Simulation summary

r²SCAN run on Sr2IrAgC (P4/mmm, no. 123) finished: calculated electronic band gap = 0.00 eV
mTASK run on Ga2Al2N3P (Cmm2) finished: calculated electronic band gap = 0.75 eV
r2SCAN+SOC run on YSc2S3 (P-3m1, no. 164) finished: calculated electronic band gap = 0.00 eV
HSE12s run on B20 CoSi (P213), -1.2% uniaxial strain along [110] finished: calculated electronic band gap = 0.00 eV
r2SCAN-L run on BeZnGe2As4 (I-4, no. 82) finished: calculated electronic band gap = 0.81 eV
HSE06 run on BaCa3Zn2 (P4mm, no. 99), on the lattice of BaSr3Zn2 finished: calculated electronic band gap = 0.00 eV
rVV10 run on Sn2S2SeTe (P3m1, no. 156), +0.5% uniaxial strain along [1-100] finished: calculated electronic band gap = 0.00 eV
HSE06 run on Sc7GaN8 (P4/mmm, no. 123) finished: calculated electronic band gap = 1.02 eV
HSE06 run on La3O4I (P4/mmm, no. 123), on the lattice of La3O4At finished: calculated electronic band gap = 4.11 eV
PBEsol run on Sr2PdPtP2 (Pc, no. 7) finished: calculated electronic band gap = 0.00 eV
HSE06+D3(BJ) run on Pt3S4O2 (R3, no. 146) finished: calculated electronic band gap = 1.68 eV
HSE06 run on Cr3Si-type Ta3Si finished: calculated electronic band gap = 0.00 eV; vs observed: band gap = 0 eV (A15, a metal, no gap)
HSE06 run on CsKMg2As2 (P4mm) finished: calculated electronic band gap = 1.72 eV
HSE06 run on MoN2F4 (P-1, no. 2), at 2 GPa finished: calculated electronic band gap = 2.09 eV
DD-r2SCANH run on GeCl4 (I-42m, no. 121) finished: calculated electronic band gap = 8.34 eV
r²SCAN run on SrCaAg2Ni2Si4 (C222, no. 21) finished: calculated electronic band gap = 0.00 eV